Computed values

- T′-La2PdO4 (I4/mmm), on the lattice of La2CuO4: r2SCAN+rVV10 D(E) averaged from about 0.2 eV below to about 0.2 eV above E_F 0.414 states/eV per atom
- Nb5Hf (C2/m): DFT-r2SCAN D(E) averaged from about 0.2 eV below to about 0.2 eV above E_F 1.440 states/eV per atom
- HfNbIr₄Zn₂ (P4/mmm, tetragonal): HISS D(E) averaged from about 0.2 eV below to about 0.2 eV above E_F 0.213 states/eV per atom
- MnP-type NiSi, +1.5% strain applied along the [010] axis: rev-vdW-DF2 D(E) averaged from about 0.2 eV below to about 0.2 eV above E_F 0.267 states/eV per atom, strain energy 1.015 meV per atom, applied uniaxial stress (σ > 0 for tension) 2.038 GPa
- Co₂NbSi₂ (I4/mmm, tetragonal): DFT-r2SCAN D(E) averaged from about 0.2 eV below to about 0.2 eV above E_F 0.440 states/eV per atom, direction-averaged ω_p 4.368 eV, ab-plane unscreened plasma frequency 3.636 eV, unscreened plasma frequency along c 5.550 eV, direction-averaged ρλ 12.33 10⁻¹⁶ Ω m², in-plane ρ_0 × λ (⊥ c) 16.84 10⁻¹⁶ Ω m²
- Ba₂SnGe (Amm2, orthorhombic), (001)-plane biaxial strain: +2.25%, cell clamped out of plane: optB88-vdW D(E) averaged from about 0.2 eV below to about 0.2 eV above E_F 0.397 states/eV per atom, avg. Fermi velocity v_F 3.527 10⁵ m/s, strain energy 8.026 meV per atom, average in-plane stress (σ_xx + σ_yy)/2 (tensile > 0) 1.480 GPa
- AgAl₇ (P2/m, monoclinic): DFT-HSE06 D(E) averaged from about 0.2 eV below to about 0.2 eV above E_F 0.302 states/eV per atom
- Sc3GeSe2 (Immm), +3% uniaxial strain along [100], other dimensions held: DFT-HSE06 D(E) averaged from about 0.2 eV below to about 0.2 eV above E_F 0.266 states/eV per atom, strain energy 8.487 meV per atom, applied uniaxial stress (σ > 0 for tension) 4.283 GPa
- CoPdGe₂Si₂ (R3̄m, rhombohedral): DFT-r2SCAN D(E) averaged from about 0.2 eV below to about 0.2 eV above E_F 0.250 states/eV per atom, direction-averaged ω_p 4.572 eV, ab-plane unscreened plasma frequency 5.152 eV, unscreened plasma frequency along c 3.100 eV, direction-averaged ρλ 17.33 10⁻¹⁶ Ω m², in-plane ρ_0 × λ (⊥ c) 14.18 10⁻¹⁶ Ω m²
- CrB-type YCo: r2SCAN+SOC D(E) averaged from about 0.2 eV below to about 0.2 eV above E_F 0.981 states/eV per atom, avg. Fermi velocity v_F 1.767 10⁵ m/s
- NiCuIn4 (P4/mmm), at 1.5 GPa: TM D(E) averaged from about 0.2 eV below to about 0.2 eV above E_F 0.340 states/eV per atom
- YPd₃P (I4mm, tetragonal): DFT (LDA) D(E) averaged from about 0.2 eV below to about 0.2 eV above E_F 0.564 states/eV per atom
- Hf2SnN MAX phase (P63/mmc): DFT (LDA) D(E) averaged from about 0.2 eV below to about 0.2 eV above E_F 0.373 states/eV per atom
- La3O2S (P-3m1): DFT-r2SCAN D(E) averaged from about 0.2 eV below to about 0.2 eV above E_F 0.404 states/eV per atom, direction-averaged ω_p 4.068 eV, ab-plane unscreened plasma frequency 3.642 eV, unscreened plasma frequency along c 4.808 eV, direction-averaged ρλ 18.10 10⁻¹⁶ Ω m², in-plane ρ_0 × λ (⊥ c) 20.86 10⁻¹⁶ Ω m²
- WRuAg₂ (Amm2, orthorhombic): DFT-r2SCAN D(E) averaged from about 0.2 eV below to about 0.2 eV above E_F 0.626 states/eV per atom
- AgCuAl2 (Pmmm): WC D(E) averaged from about 0.2 eV below to about 0.2 eV above E_F 0.334 states/eV per atom, avg. Fermi velocity v_F 9.404 10⁵ m/s